We ran r2SCAN on WFe5 [P4/mmm, #123] and found that its imaginary dielectric function ε2 (interband only) at 0.5 eV is 83, its imaginary dielectric function ε2 (interband only) at 0.75 eV is 52, its imaginary dielectric function ε2 (interband only) at 1 eV is 41, its imaginary dielectric function ε2 (interband only) at 1.25 eV is 35, its imaginary dielectric function ε2 (interband only) at 1.5 eV is 31 and its imaginary dielectric function ε2 (interband only) at 2 eV is 23. When Ca2YScSe4 [P2/m, #10] is calculated with r2SCAN, the imaginary dielectric function ε2 (interband only) at 3 eV is 0.59 and the imaginary dielectric function ε2 (interband only) at 5 eV is 6.2. When Hf2CrNi [P4/mmm, #123] is calculated with r2SCAN, the computed band gap in the presence of spin-orbit coupling is 0.00 eV. We ran r2SCAN shifted to the HSE06 gap on double perovskite Ba2TbOsO6 and found that its linear absorption coefficient (direct transitions, 589 nm) is 0.00 per μm and its ideal PCE at 0.5 μm absorber thickness (direct transitions only) is 6.2 %. We ran r2SCAN on La5AgSi3 [P-62m, #189] and found that its closest Ag–Ag contact distance is 2.85 Å, its shortest La–Ag bond length is 3.11 Å, its shortest La–Si bond length is 3.12 Å and its closest La–La contact distance is 3.15 Å. When K2Ca2USe6 [C2/m, #12] is calculated with HSE06, the computed minimum direct band gap is 2.10 eV, the computed band gap in the presence of spin-orbit coupling is 1.86 eV and the computed smallest same-k valence-to-conduction gap with SOC is 1.87 eV. We ran r2SCAN+rVV10 on Sn-119 Moessbauer spectrometry of Sr5Sn2P6 [Pbam, #55] and found that its chemical isomer shift of tin relative to SnO2 or CaSnO3 is 1.58 mm/s, its nuclear quadrupole splitting of Sn is 0.62 mm/s, its principal EFG component Vzz at the Sn site is -7.36 ×10²¹ V/m² and its (Vxx − Vyy)/Vzz at the Sn site is 0.23. We ran r2SCAN on CaMg3Pt [P21/m, #11] and found that its D(EF) is 0.44 per eV per atom. We ran r2SCAN+U on MgMnTi(PO4)3 [Cc, #9] and found that its average partial charge on magnesium by Bader partitioning is 1.80 e, its average partial charge on manganese by Bader partitioning is 1.98 e, its average partial charge on titanium by Bader partitioning is 2.48 e, its average partial charge on phosphorus by Bader partitioning is 3.91 e and its average partial charge on oxygen by Bader partitioning is -1.50 e. When La3ScMg2 [P4/mmm, #123] is calculated with r2SCAN, the width of the hyperbolic frequency range is 0.00 eV and the mean imaginary dielectric constant ε₂ due to interband transitions at wavelengths of 800 to 2500 nm is 38. When Ca2Rh3Ir [P63/mmc, #194] is calculated with r2SCAN, the closest Rh–Rh contact distance is 2.61 Å, the shortest Rh–Ir bond length is 2.67 Å and the shortest Ca–Rh bond length is 3.08 Å. When BaPd3Pt2 [P6/mmm] is calculated with r2SCAN (remark: metallic, and in good metals electrons carry most of the heat), the bulk/shear modulus ratio is 2.72, the vl is 3.96 km/s, the shear sound velocity is 1.97 km/s, the average sound velocity is 2.21 km/s, the θD is 244 K and the minimal lattice thermal conductivity (k_min) is 0.61 W/mK. When ordered FrBr0.8Cl0.2 [Immm, #71] is calculated with r2SCAN + spin-orbit coupling, the VB spin splitting is 0.00 meV, the valence-band spin-splitting strength αv is 0.00 eV Å, the spin splitting of the conduction band is 0.00 meV and the SOC-induced spin-splitting parameter α (conduction band) is 0.00 eV Å. We ran r2SCAN on SrAu2InAl [P4/nmm, #129] and found that its lightness (L*) is 89, its a* (CIELAB colour) is -3, its CIE b* is 6 and its chroma (C*ab) is 7. We ran r2SCAN+rVV10 on Hg3GeO2F6 [P-3m1] and found that its distance to the convex hull is 0.0 meV atom⁻¹, its cohesive energy Ec is 3.21 eV per atom, its volumetric mass density is 7.10 g/cm3 and its energy of formation including the spin-orbit interaction is -1.758 eV per atom. We ran r2SCAN on WMnRhIr [Pmmm] and found that its unscreened Drude plasma frequency ħω_p is 5.56 eV, its smallest principal Drude plasma energy ħω_p is 5.37 eV, its solar absorptance of an opaque sample is 38 %, its visible light transmittance of a 10 nm film is 9 %, its width of the hyperbolic frequency range is 0.00 eV and its mean imaginary dielectric constant ε₂ due to interband transitions at wavelengths of 800 to 2500 nm is 32.